Formula; Space group; Theory; Compression modulus [GPa]
MgZrN2 (magnesium zirconium nitride); No. 141; DFT (r2SCAN); 198